Computed values

With WC, we obtain for ZnMn2Se4 (Fd-3m) a density of states within about 0.4 eV of the Fermi level of 0.390 states/eV per atom, a spin polarisation near the Fermi level of 78.97 % and a largest spin moment on one atom of 3.848 μB.

With TPSS, we obtain for orthorhombic Fe₂Sc₃Si₃ (Cmcm) (sheared by +3.38% between the [100] and [010] axes) a density of states within about 0.4 eV of the Fermi level of 0.603 states/eV per atom.

Calculations on Li2FeO3 (C2/m) (+2% biaxial strain in the (001) plane, other dimensions held) with vdW-DF yield a density of states within about 0.4 eV of the Fermi level of 0.417 states/eV per atom and a largest spin moment on one atom of 1.706 μB.

With LDA, we obtain for WMo3Te8 (Pm) (+3% biaxial strain in the (001) plane) a density of states within about 0.4 eV of the Fermi level of 0.390 states/eV per atom.

Calculations on spinel tricobalt tetrasulfide with GGA-PBE yield a density of states within about 0.4 eV of the Fermi level of 0.663 states/eV per atom.

With GGA-PBEsol, we obtain for orthorhombic MoTi₂ZrSi₈ (C222) a density of states within about 0.4 eV of the Fermi level of 0.346 states/eV per atom.

Calculations on cubic Rh₃La₄ (I-43d) ((110) biaxial strain, ε_∥ = +1.5%, ε_⊥ = 0) with GGA-PBE yield a density of states within about 0.4 eV of the Fermi level of 0.591 states/eV per atom, an energy relative to the unstrained cell of 4.263 meV/atom and a mean in-plane stress, positive in tension of 1.811 GPa.

With LDA (VWN), we obtain for cubic WInO₃ (Pm-3m) (relaxed from R3c) (remark: doubtful) a density of states within about 0.4 eV of the Fermi level of 0.240 states/eV per atom.

With GGA-PBE, we obtain for VNbO4 (I-4m2) (spins ferromagnetic) a density of states within about 0.4 eV of the Fermi level of 0.514 states/eV per atom, a spin polarisation near the Fermi level of 87.03 % and a largest spin moment on one atom of 1.495 μB.

With r2SCAN+rVV10, we obtain for monoclinic Ir₃RuSi₈ (C2/m) a density of states within about 0.4 eV of the Fermi level of 0.394 states/eV per atom.

With WC, we obtain for orthorhombic Ni₅Pd₄Fe₂Mn (Pmm2) a density of states within about 0.4 eV of the Fermi level of 0.763 states/eV per atom, a spin polarisation near the Fermi level of -41.95 % and a largest spin moment on one atom of 3.658 μB.

Calculations on trigonal TaSiC₂ (P3m1) (-1.5% axial strain in the [11-20] direction) with LDA yield a density of states within about 0.4 eV of the Fermi level of 0.352 states/eV per atom, an energy relative to the unstrained cell of 2.930 meV/atom and a uniaxial stress, positive in tension of -5.128 GPa.

With vdW-DF, we obtain for RuCo2PdSi8 (P4/mmm) a density of states within about 0.4 eV of the Fermi level of 0.331 states/eV per atom.

Calculations on FeCo3 (P-6m2) with r²SCAN yield a density of states within about 0.4 eV of the Fermi level of 0.942 states/eV per atom, a spin polarisation near the Fermi level of -72.86 % and a largest spin moment on one atom of 2.784 μB.

Calculations on trigonal Sn₃Cu₂Ni₆Pd (P-3m1) (at 6 GPa) with GGA-PBEsol yield a density of states within about 0.4 eV of the Fermi level of 0.540 states/eV per atom.

Calculations on tetragonal Ni₂Au (I4/mmm) (spin-restricted) with GGA-PBEsol (remark: doubtful) yield a density of states within about 0.4 eV of the Fermi level of 1.462 states/eV per atom.